Calculations on an O atom (bonded to 1 In and 3 Zn; 3.92 Å from the defect) at interstitial H (charge -1; as H on metal; nearest metals Zn at 1.6 Å, In at 2.1 Å, Zn at 2.1 Å, Ga at 3.0 Å and In at 3.2 Å) in reduced-density amorphous InGaZnO$_{4}$ (ρ = 4.75 g cm⁻³) with LAK on r2SCAN geometries (remark: such values missed their lab check; a learned potential made the glass; usually not the lowest form at this charge) yield a NQCC C_Q for ¹⁷O of 2.09 MHz.